formula; symmetry; system; theory; remark; result
LiTiRhPb; F-43m; -; DFT-r2SCAN; -; median energy of the optical transitions 2.593 eV
rhombohedral ordered CoSe1.25S0.75; R3, No. 146; -; DFT-PBEsol; -; formation energy -0.41 eV per atom
WSTe; -; neutral antisite Te on the W sublattice (12-fold site) in a sheet, 36-atom cell; HISS+SOC; -; ionization potential 5.04 eV
monoclinic Si2CGe; Cm, No. 8; Si-site Ga (site 4 of 6), 8.33% Ga; DFT-r2SCAN; -; density of states within about 0.4 eV of the Fermi level 0.106 states/eV per atom
hexagonal In2SrN2; P63/mmc, No. 194; neutral missing Sr atom, 40-atom cell; DFT-HSE06; doubtful: the moment doesn't fit the electron count, so bands are partly filled on this k-mesh; "calculated widest gap near the Fermi level 0.564 eV; calculated gap between filled and empty levels 0.000 eV; net spin moment of the cell 1.5 μB; largest spin moment on one atom 0.098 μB"
tetragonal Co3Ir4Fe; I4/mmm, No. 139; -; DFT-PBEsol; -; "density of states within about 0.4 eV of the Fermi level 1.301 states/eV per atom; spin polarisation near the Fermi level 2.01 %; largest spin moment on one atom 2.025 μB"
trigonal CuLiNaF6; P312, No. 149; -; DFT-HSE06; -; net magnetic moment 0.11 μB per atom
monoclinic Zr8N3O2; C2/m, No. 12; -; HISS; -; density of states within about 0.4 eV of the Fermi level 0.350 states/eV per atom